Calculated properties

At the a photodiode's simulation (drift-diffusion, with G0W0's gap and AMSET on r²SCAN's bands) level, rhombohedral MgInGaTe2Se2 (space group R3m, rhombohedral) (wavelength: 430, thickness: 400, diameter: 20, bias: 0.8, gap: G0W0, bands: semilocal) shows a photodiode cut-off frequency of 32.77 GHz, a QE (λ = 430 nm) of 94 %, a product of 3 dB bandwidth and QE of 30.83 GHz and a photodiode saturation current density of 6504.1 A/cm².
According to a photodiode's simulation (drift-diffusion, with HSE06's gap and AMSET on r²SCAN's bands), CuBS2 (space group Cc) has a photodiode cut-off frequency of 2.56 GHz, a product of 3 dB bandwidth and QE of 2.56 GHz, a photodiode saturation current density of 121.8 A/cm² and a QE (λ = 355 nm) of 100 %.
At the a photodiode's simulation (drift-diffusion, with HSE06's gap and carriers and r²SCAN+rVV10's spectrum) level, tetragonal Tl2HgS4 (space group I-4, tetragonal) (wavelength: 940, thickness: 800, diameter: 10, bias: 2.8, gap: HSE06, bands: hse06) shows a photodiode cut-off frequency of 17.35 GHz, a QE (λ = 940 nm) of 90 %, a product of 3 dB bandwidth and QE of 15.66 GHz and a photodiode saturation current density of 7600.4 A/cm².
According to a photodiode's simulation (drift-diffusion, with HSE06's gap and AMSET on r²SCAN's bands), HP3-SiS2 has a photodiode cut-off frequency of 5.77 GHz, a product of 3 dB bandwidth and QE of 5.77 GHz, a photodiode saturation current density of 287.0 A/cm² and a QE (λ = 248 nm) of 100 %.
According to a photodiode's simulation (drift-diffusion, with HSE06's gap and carriers and r²SCAN+rVV10's spectrum), rhombohedral MgGa2Se4 (space group R-3m, rhombohedral) (wavelength: 850, thickness: 1000, diameter: 20, bias: 1, gap: HSE06, bands: hse06) has a photodiode cut-off frequency of 2.73 GHz, a QE (λ = 850 nm) of 40 %, a product of 3 dB bandwidth and QE of 1.10 GHz and a photodiode saturation current density of 307.3 A/cm².
At the a photodiode's simulation (drift-diffusion, with HSE06's gap and AMSET on r²SCAN's bands) level, monoclinic MoO3 (space group P2_1, monoclinic) (wavelength: 355, thickness: 2000, diameter: 50, bias: 3, gap: HSE06, bands: semilocal) (remark: without piezoelectric scattering) shows a photodiode cut-off frequency of 1.62 GHz, a product of 3 dB bandwidth and QE of 1.61 GHz and a photodiode saturation current density of 1215.1 A/cm².
At the a photodiode's simulation (drift-diffusion, with HSE06's gap and AMSET on r²SCAN's bands) level, KTmO2 (space group R-3m) (wavelength: 213, thickness: 1200, diameter: 40, bias: 3, gap: HSE06, bands: semilocal) shows a photodiode cut-off frequency of 6.57 GHz, a QE (λ = 213 nm) of 99 %, a product of 3 dB bandwidth and QE of 6.48 GHz and a photodiode saturation current density of 1733.8 A/cm².
According to a photodiode's simulation (drift-diffusion, with HSE06's gap and AMSET on r²SCAN's bands), NaBiO2 (space group C2/c) (wavelength: 430, thickness: 400, diameter: 20, bias: 0.8, gap: HSE06, bands: semilocal) has a photodiode cut-off frequency of 12.73 GHz, a QE (λ = 430 nm) of 71 %, a product of 3 dB bandwidth and QE of 8.99 GHz and a photodiode saturation current density of 4379.2 A/cm².